α-cristobalite SiO2(101) with 4.9 single silanols per nm², reaction O-Ni(acac)* + HCOOH → O-Ni(O2CH)* + Hacac (co-reactant's ligand exchange; following O-H* + Ni(acac)2 → O-Ni(acac)* + Hacac; the grafted Ni is bonded to one O and one OH of the surface), 1.63 nm² cell
functional: r2SCAN+rVV10
Ni-O internuclear distance across the new bond in the optimized product structure: 2.00 Å